{"formula": "MgPtIn (100)", "sg": "I4mm, No. 107", "case": "t_film = 15.6 Å", "xc": "MACE-MPA-0 (machine-learned potential)", "surface energy γ [J m⁻²]": 1.02}